Computed values

r²SCAN gives an In atom (bonded to 5 O; 3.94 Å from the defect) at interstitial H (charge +1; as a hydroxyl; nearest metals In at 2.6 Å, In at 2.6 Å, In at 2.9 Å, In at 3.4 Å and In at 3.5 Å) in amorphous In-Zn-O with In:Zn = 2:1 (remark: such values missed their lab check, which had only other elements; a learned potential made the glass) a ¹¹⁵In quadrupolar coupling constant C_Q of -156 MHz and a ηQ of 0.36.
HSE06 on r2SCAN geometries predicts that an In atom (bonded to 6 O; 2.94 Å from the defect) at interstitial H (charge -1; as H on metal; nearest metals Ga at 1.7 Å, Zn at 1.7 Å, Ga at 2.4 Å, In at 2.9 Å and In at 2.9 Å) in amorphous phase of In-Ga-Zn-O with 3:2:1 cation stoichiometry (remark: such values missed their lab check, which had only other elements; a learned potential made the glass; usually not the lowest form at this charge) has a ¹¹⁵In quadrupolar coupling constant C_Q of 199 MHz.